CaCu5-type YNi$_5$(30$\bar{3}$1) surface by r2SCAN => surface energy 2.12 J/m²
YZrNi$_2$P$_2$ (P6$_3$/mmc, #194) by r2SCAN => volume 15.8 Å³ per atom
P$_4$Se$_3$ (tetraphosphorus triselenide) (Pnma, #62) by r²SCAN+D4 => highest vibration at Γ, without the longitudinal shift 491 cm⁻¹, frequency of the strongest infrared line 357 cm⁻¹, share of the strongest infrared line in the strength of all 30 %, strength of the strongest infrared line 47 km/mol per formula unit, strength per volume of all the infrared lines 0.85 km/mol per Å³
Sc2Pd3Si2 (Pbam) by r2SCAN => energy of formation -0.98 eV per atom
PdAl$_2$ (Fm$\bar{3}$m, #225) by linear response in r²SCAN => electron-phonon coupling λ 0.42
CoZn$_2$ (I4$_1$/amd, #141) by r2SCAN => net moment 0.56 μB per atom
BaW$_2$O$_6$(100) surface (Cmcm, #63) by r2SCAN => work function 3.54 eV
Cs$_2$Sn$_2$O$_3$ (Pnma, #62) by Boltzmann equation in r²SCAN+rVV10 => share of the lattice thermal conductivity that is tunnelling between modes at 300 K by the Boltzmann equation in r2SCAN 12.88 %, mean width of the phonons, as a share of their frequency, at 300 K by the Boltzmann equation in r2SCAN 4.02 %
Nb3Te4Se2 (C2/m) by r²SCAN+rVV10, at 300 K with vibrations => volume at 300 K with vibrations by r2SCAN 25.53 Å³ per atom
Sc$_2$AlSi$_2$ (P4/mbm, #127) by anisotropic Eliashberg theory in r²SCAN => superconducting temperature by anisotropic Eliashberg theory in r2SCAN, with any correction for spin-orbit coupling 0.0 K
Mo$_5$B$_3$ (I4/mcm, #140) by r²SCAN, from the Fermi surface => mean plasma frequency 5.58 eV
Cs2Te (Pnma), (110) surface by r2SCAN (remark: perhaps lowered by a distortion) => surface energy 0.19 J/m²
Li$_2$CeAs$_2$ (P$\bar{3}$m1, #164), temperature: 300 by HSE06 => lattice thermal conductivity in its best direction at 300 K by the Boltzmann equation in HSE06 14.45 W/(m K), mean lattice thermal conductivity with one isotope of each element at 300 K by the Boltzmann equation in HSE06 12.11 W/(m K), share of the heat-carrying phonons' scattering that is by four-phonon collisions at 300 K by the Boltzmann equation in HSE06 10.3 %, free path beyond which half of the heat is carried at 300 K by the Boltzmann equation in HSE06 58.2 nm, lattice thermal conductivity along a at 300 K by the Boltzmann equation in HSE06 14.45 W/(m K), lattice thermal conductivity along b at 300 K by the Boltzmann equation in HSE06 14.45 W/(m K)
RbAgHfSe$_3$ (P2$_1$/m, #11) by r²SCAN+rVV10 => density 6.36 g/cm³, energy above competing phases -29 meV/atom, cohesive energy 4.38 eV/atom
chalcopyrite-ordered Ga$_2$SbAs by HSE06+D3 (remark: without LO-TO splitting) => top optical phonon 273 cm⁻¹
Tl$_4$Te$_3$Se (I4/mcm, #140) by r²SCAN+rVV10 => density 8.54 g/cm³, energy above competing phases 23 meV/atom, cohesive energy 2.73 eV/atom, states at Fermi level 0.41 per eV per atom
SrZnBi2 (I4/mmm) by r²SCAN+rVV10 => width of the hyperbolic range of photon energy 1.12 eV, chroma C* 13, lightness L* 71, redness a* -2, yellowness b* -12, least plasma energy over polarisations 0.71 eV
MoPd$_3$(001) surface (Pmmn, #59) by r2SCAN => surface energy 1.82 J/m²
Cd$_4$Te$_3$S (P3m1, #156) by DD-RSH-CAM with spin-orbit coupling => computed band gap 1.18 eV
CoRhS$_4$ (P2$_1$/c, #14) by r2SCAN => bulk modulus 125 GPa
Zr$_3$P(211) surface (P4$_2$/n, #86) by r2SCAN => surface energy 1.87 J/m²
Sr$_4$Cd$_3$Si$_5$ (P$\bar{6}$m2, #187) by r2SCAN => shear modulus 31 GPa, Young's modulus 77 GPa
YFe$_5$B$_2$ (Immm, #71) by r²SCAN, for the best-conducting or the mean polarisation (remark: above a zero of ε1 at 1.01 eV that is too damped to count) => energy of the lowest plasmon for the best-conducting or the mean polarisation 18.12 eV
LaDyIn$_2$O$_6$ (Pmn2$_1$, #31) by r²SCAN+rVV10 (remark: without LO-TO splitting) => top optical phonon 624 cm⁻¹